DFT results

We ran r2SCAN+rVV10 on Cs₃Pm₃NpS₈ in R-3m and found that its field gradient Vzz (Cs) is -14.1 ×10²¹ V/m², its field gradient's asymmetry (Cs) is 0.41, its quadrupole coupling size (Cs) is 1.17 MHz and its highest NQR line (Cs) is 0.247 MHz.
When LaMnInSe₃ in P2₁/m is calculated with r2SCAN+rVV10, the band centre from the valence band top (filled shells, In 5s) is -3.28 eV, the electrons per atom (filled shells, In 5p) is 1.0, the electrons per atom (filled shells, Se 4p) is 4.7 and the band centre from the valence band top (filled shells, Se 4p) is -2.73 eV.
When Cs₃Ag₂LaF₉ in P-3m1 is calculated with r2SCAN, the net moment is 0.07 μB per atom.
When CaMnO2Cl in C2/m is calculated with r2SCAN+U shifted to the HSE06 gap, the onset of direct absorption at 1 per μm is 3.03 eV, the theoretical onset above band gap is 0.12 eV, the onset of direct absorption at 10 per μm is 3.67 eV, the direct absorption at 589 nm is 0.00 per μm and the efficiency of an ideal solar cell 0.5 μm thick by direct absorption is 3.8 %.